1. Zn2SnGeN4 (No. 7), biaxially strained by -1.5% in the (010) plane, cell otherwise fixed: PET-OMat-S (machine-learned potential) energy relative to the unstrained cell 6.428 meV/atom, mean in-plane stress, positive in tension -5.482 GPa
2. β-silicon nitride, biaxially strained by +2.4% in the (0001) plane, cell otherwise fixed: MACE-MPA-0+D3(BJ) (machine-learned potential) energy relative to the unstrained cell 21.61 meV/atom, mean in-plane stress, positive in tension 13.11 GPa
3. Y2LuScO6 (No. 156), (0001) biaxial strain, ε = +0.75%: PBE energy relative to the unstrained cell 1.154 meV/atom, mean in-plane stress, positive in tension 2.073 GPa
4. Cd3Mg4S4Se3 (No. 160), (11-20) biaxial strain, ε = -2.4%: PET-OMat-S (machine-learned potential) energy relative to the unstrained cell 7.292 meV/atom, mean in-plane stress, positive in tension -1.867 GPa
5. LuNbS6, 2D sheet, +3% in-plane uniaxial strain perpendicular to the shortest lattice vector: PBEsol energy relative to the unstrained cell 4.920 meV/atom, uniaxial stress, positive in tension 2.438 N/m
6. TiBi2S6 (No. 43), (001) biaxial strain, ε = -0.75%: LDA energy relative to the unstrained cell 0.371 meV/atom, mean in-plane stress, positive in tension -0.255 GPa
7. cinnabar mercuric telluride, biaxially strained by +2.25% in the (0001) plane, cell otherwise fixed: PBE+D3 energy relative to the unstrained cell 8.305 meV/atom, mean in-plane stress, positive in tension 1.751 GPa
8. alpha-BFO, (0001) biaxial strain, ε = +1.2%: MACE-MPA-0 (machine-learned potential) energy relative to the unstrained cell 3.339 meV/atom, mean in-plane stress, positive in tension 3.344 GPa
9. SrCaZrTiO6 (No. 85), uniaxially strained by -2.4% along [110]: PBE energy relative to the unstrained cell 6.110 meV/atom, uniaxial stress, positive in tension -6.241 GPa
10. SiSn (No. 8), (001) biaxial strain, ε = +1.5%: PET-OMAD-S (machine-learned potential) energy relative to the unstrained cell 3.273 meV/atom, mean in-plane stress, positive in tension 1.313 GPa
11. GeSiO4 (No. 5), (001) biaxial strain, ε = +2.4%: PBEsol energy relative to the unstrained cell 2.931 meV/atom, mean in-plane stress, positive in tension 1.525 GPa
12. SiO2 (P212121), -1.5% biaxial strain in the (100) plane: Vashishta (force field) energy relative to the unstrained cell 1.442 meV/atom, mean in-plane stress, positive in tension -1.130 GPa
13. PAsO4 (No. 62), (001) biaxial strain, ε = -2.4%: r²SCAN+rVV10 energy relative to the unstrained cell 5.617 meV/atom, mean in-plane stress, positive in tension -3.100 GPa
14. CdZn2S2Se (No. 119), +2% strain along [100], no Poisson relaxation: PBEsol energy relative to the unstrained cell 2.574 meV/atom, uniaxial stress, positive in tension 2.104 GPa
15. Sc2Ga2Al3N7 (No. 8), (001) biaxial strain, ε = -3.6%: PET-OMAD-S+D3(BJ) (machine-learned potential) energy relative to the unstrained cell 42.07 meV/atom, mean in-plane stress, positive in tension -21.32 GPa
16. SnSi3C4 (No. 156), (0001) biaxial strain, ε = +3%: GFN1-xTB (tight binding) energy relative to the unstrained cell 30.43 meV/atom, mean in-plane stress, positive in tension 13.08 GPa